Simulation summary

RPA run on baryte (BaSO4), on the r2SCAN structure finished: cohesive energy = 4.83 eV per atom [experiment: cohesive energy = 2929 kJ/mol (298 K, enthalpy of atomisation at 298.15 K)]
B3LYP run on B20 FeSi finished: lattice constant a = 4.543 Å [experiment: a = 4.49 Å (cubic)]
DFT-HSE06 run on Ce3Ga3Ge2O10S3 (P-62c) finished: computed least direct gap = 3.13 eV
r2SCAN+rVV10 run on C15 ZrCo2 (Fd-3m) finished: cohesive energy = 5.54 eV per atom